{"formula": "Sc2Zn4Al3", "sg": "Cmce", "xc": "r2SCAN", "3d-projected local density of states at the Fermi level per eV per scandium atom": 1.53, "3d-projected local density of states at the Fermi level per eV per zinc atom": 0.017, "3p-projected local density of states at the Fermi level per eV per aluminum atom": 0.30}
{"formula": "LaNi2In2", "sg": "C2/m", "xc": "r2SCAN", "5d-projected local density of states at the Fermi level per eV per lanthanum atom": 0.64, "4f-projected local density of states at the Fermi level per eV per lanthanum atom": 0.079, "3d-projected local density of states at the Fermi level per eV per nickel atom": 0.54, "5s-projected local density of states at the Fermi level per eV per indium atom": 0.047, "5p-projected local density of states at the Fermi level per eV per indium atom": 0.35}
{"formula": "RuCuAl2", "sg": "P4/mmm", "xc": "r2SCAN", "interband contribution to ε2 at 3 eV": 7.6, "interband contribution to ε2 at 5 eV": 6.8}
{"formula": "Ta3Nb4Pd", "sg": "Pmmm", "xc": "r2SCAN", "modulus of elasticity in shear [GPa]": 55.2, "elastic modulus [GPa]": 151, "Poisson's ratio": 0.37, "ρ_calc [g/cm3]": 12, "modulus of hydrostatic compression [GPa]": 193, "universal anisotropy index A^U": 0.03}
{"formula": "Pr2Fe2O3S2", "sg": "I4/mmm", "xc": "r2SCAN", "mean atomic volume [Å3/atom]": 16.0}
{"formula": "NbMnNiPt", "sg": "Pmmm", "xc": "r2SCAN", "absolute value of the spin moment μS at the Nb site (SOC included) [μ_B]": 0.78, "absolute value of the spin moment μS at the Mn site (SOC included) [μ_B]": 3.04, "total spin moment (SOC included) [μB per formula unit]": 1.91}
{"formula": "Y6WBi2", "sg": "P-62m", "xc": "r²SCAN+rVV10", "remark": "metallic, and in good metals electrons carry most of the heat", "Pugh ratio (K/G)": 1.61, "longitudinal elastic wave velocity (vl) [km s⁻¹]": 3.91, "S-wave velocity VS [km s⁻¹]": 2.28, "Debye sound velocity vD [km s⁻¹]": 2.53, "characteristic Debye temperature Θ [K]": 246, "κ_min [W/(m·K)]": 0.50}
{"formula": "C11H11BrO2S", "sg": "Cc", "xc": "r2SCAN", "r²SCAN bandgap excluding SOC [eV]": 3.67}
{"formula": "PrCo2B2", "sg": "I4/mmm", "xc": "r2SCAN", "density of states at the Fermi level [per eV per atom]": 0.38}
{"formula": "Lu5Ru2O12", "sg": "C2/m", "xc": "r2SCAN", "average atomic basin volume of lutetium from Bader analysis [Å³]": 11.9, "average atomic basin volume of ruthenium from Bader analysis [Å³]": 9.7, "average atomic basin volume of oxygen from Bader analysis [Å³]": 13.0}
{"formula": "Mg2Ag8Zn", "sg": "Imm2", "xc": "r2SCAN", "E_form [eV atom⁻¹]": -0.03}
{"formula": "Mg3Rh4As", "sg": "I4/mmm", "xc": "r2SCAN", "bulk modulus [GPa]": 151}
{"formula": "Bi2CoMnO6", "sg": "C2/c", "xc": "r²SCAN+U", "effective density of states at the valence band edge at room temperature [cm^-3]": 1.9e+20, "splitting between the top valence band and the next same-spin band [eV]": 0.00, "depth of the opposite-spin valence-band top below the VBM [eV]": 0.06}
{"formula": "Fe3Ni8", "sg": "C2/m", "xc": "r2SCAN", "remark": "metallic, and in good metals electrons carry most of the heat", "Pugh ratio (K/G)": 2.17, "longitudinal elastic wave velocity (vl) [km s⁻¹]": 6.16, "S-wave velocity VS [km s⁻¹]": 3.29, "Debye sound velocity vD [km s⁻¹]": 3.67, "characteristic Debye temperature Θ [K]": 494, "κ_min [W/(m·K)]": 1.4}
{"formula": "ScCo3Ge2", "sg": "P6/mmm", "xc": "r2SCAN", "shortest Co–Ge distance [Å]": 2.35, "shortest Sc–Ge distance [Å]": 2.93}
{"formula": "Sc6HfS8", "sg": "Fm-3m", "xc": "r2SCAN", "modulus of elasticity in shear [GPa]": 58.4, "elastic modulus [GPa]": 145, "Poisson's ratio": 0.24, "ρ_calc [g/cm3]": 4.20, "modulus of hydrostatic compression [GPa]": 94.7, "universal anisotropy index A^U": 0.83}
{"formula": "La2Ni16Cu", "sg": "R3m", "xc": "r2SCAN", "plasma energy ħω_p [eV]": 2.74, "root-mean-square Fermi velocity [×10⁵ m/s]": 1.87, "ρλ [×10⁻¹⁶ Ω m²]": 17.9, "minimum plasma frequency [eV]": 2.66, "maximum plasma frequency [eV]": 2.77, "best-axis ρλ [×10⁻¹⁶ Ω m²]": 16.9}
{"formula": "C17H17NO2S", "sg": "P21", "xc": "r²SCAN+rVV10", "E above hull [meV per atom]": 163, "cohesive energy [eV atom⁻¹]": 4.99, "ρ_calc [g/cm3]": 1.48}
{"formula": "Ba3RhGa3", "sg": "C2/m", "xc": "r2SCAN", "E_form [eV atom⁻¹]": -0.47}
{"formula": "Sm2Cu(SO4)2(TeO3)2", "sg": "P-1", "xc": "HSE06", "remark": "4f levels left out", "computed lowest direct bandgap [eV]": 4.38, "computed band gap with SOC [eV]": 4.34}
{"formula": "BaZr(AsO4)2", "sg": "P-3", "xc": "r2SCAN", "me* in the ab plane [m0]": 1.4, "conduction-band effective mass along c [m0]": 5.1}
{"formula": "K7Pt4(CN)16·6H2O", "sg": "P-1", "xc": "r²SCAN+rVV10", "elastic constant C44 [GPa]": 12.8, "elastic constant C55 [GPa]": 8.7, "elastic constant C66 [GPa]": 11.6, "elastic constant C14 [GPa]": -3.2, "elastic constant C15 [GPa]": -4.4, "elastic constant C16 [GPa]": -0.6}
{"formula": "C10H8N4O14SYb2", "sg": "C2/c", "xc": "r²SCAN+rVV10", "spontaneous magnetization [T]": 0.056}
{"formula": "Ni3AuAl2", "sg": "P4/mmm", "xc": "r2SCAN", "E_form [eV atom⁻¹]": -0.44}
{"formula": "SrGa2Si2", "sg": "I4/mmm", "xc": "r2SCAN", "interband contribution to ε2 at 3 eV": 27, "interband contribution to ε2 at 5 eV": 6.9}
{"formula": "TlAlO2", "sg": "R32", "xc": "r2SCAN", "E above hull [meV per atom]": 0.0, "cohesive energy [eV atom⁻¹]": 5.17, "ρ_calc [g/cm3]": 7.36, "DFT+SOC formation energy [eV atom⁻¹]": -2.289}
{"formula": "Ti2Si2O7", "sg": "C2/m", "xc": "r²SCAN+U", "net magnetization [μ_B/atom]": 0.00}
{"formula": "Sr2LaPuO6", "sg": "P21/c", "xc": "r2SCAN", "c-axis hole effective mass [m0]": 4.4, "effective mass of holes in the b direction [m0]": 8.3}
{"formula": "Sc2Pt5Ga", "sg": "Pbam", "xc": "r2SCAN", "3d-projected local density of states at the Fermi level per eV per scandium atom": 0.36, "5d-projected local density of states at the Fermi level per eV per platinum atom": 0.33, "4s-projected local density of states at the Fermi level per eV per gallium atom": 0.12, "4p-projected local density of states at the Fermi level per eV per gallium atom": 0.30}
{"formula": "ZnAl2", "sg": "P-3m1", "xc": "r2SCAN", "shortest Zn–Al distance [Å]": 2.77}
{"formula": "IrHgIn3", "sg": "Pm-3m", "xc": "r2SCAN", "interband contribution to ε2 at 0.5 eV": 0.15, "interband contribution to ε2 at 0.75 eV": 0.03, "interband contribution to ε2 at 1 eV": 0.84, "interband contribution to ε2 at 1.25 eV": 5.9, "interband contribution to ε2 at 1.5 eV": 7.2, "interband contribution to ε2 at 2 eV": 13}
{"formula": "Cs2K2CdAs2", "sg": "R-3m", "xc": "r²SCAN+rVV10", "E_form [eV atom⁻¹]": -0.54}